Simulation summary

## Nb3TeI7 (space group P63mc)
r²SCAN+rVV10 results
calculated E$_g$: 0.7 eV